Calculated properties

RhErSr3O6 [R-3c] by HSE06 (remark: 4f levels left out) -> computed direct band gap 4.17 eV
Ta5ScC5 [C2/m] by r2SCAN -> bulk modulus B0 279 GPa
PdFr3F5 [P4/mbm] by r2SCAN -> magnetic moment per atom 0.00 μ_B/atom
GaCuCsF6 [Imma] by r²SCAN+U -> formation enthalpy -2.68 eV/atom